DFT results

Calculations on substitutional Lu on the Ca site (Lu$_{\mathrm{Ca}}$) in monoclinic WCaO$_4$ (#15) (substituted fraction x = 1/4) with BEEF-vdW yield a substitution energy of 0.74 eV.

Calculations on the (100) tetragonal FeScGe surface (#139) (7.8 Å thick film) with GGA-PBEsol yield an average DOS within approximately ±0.2 eV of the Fermi level of 1.015 states/eV per atom, a spin polarization near the Fermi level of -53.29 % and a maximum atom-resolved spin moment of 1.591 μB.

Calculations on the (101) surface of Ni2TlSe2 (I4/mmm) (3.7 Å film) with rVV10 (remark: doubtful: it includes the strain energy of another functional's geometry) yield a specific surface energy of 0.53 J/m^2.

With r2SCAN+SOC, we obtain for Sb substituting for Si (next to 5 Si, 4 Ta and 1 W) in TaWSi4 (C2/m) (1 in 24) an average DOS within approximately ±0.4 eV of the Fermi level of 0.227 states/eV per atom.